Computed values

According to PBEsol on HSE06 geometries, the complex formed by beryllium on a lattice site and beryllium on a lattice site in C (carbon) (space group Fd-3m, No. 227) (charge +1, spin 1/2, about Cs symmetry, nucleus: C with 3 C at 1.50 to 1.57 Å and 1 Be at 1.60 Å, 4.06 Å from the atom with the most spin) has a ¹³C Fermi contact term a of 19.6 MHz, an anisotropic ¹³C HFC A_aniso (A∥ = A_iso + 2A_aniso) of 9.71 MHz and a site spin magnetisation (Voronoi-cell integration) of 0.073 electrons.
According to DD-PBE0 on HSE06 geometries, a copper substitutional on silicon in 3C-silicon carbide (space group F-43m, No. 216) (3C polytype, charge 0, spin 3/2, about Td symmetry, nucleus: C with 4 Si at 1.88 to 1.89 Å, 4.76 Å from the atom with the most spin, mean of 12 alike) has a ¹³C Fermi contact term a of 3.79 MHz, an anisotropic ¹³C HFC A_aniso (A∥ = A_iso + 2A_aniso) of 1.36 MHz and a site spin magnetisation (Voronoi-cell integration) of 0.035 electrons.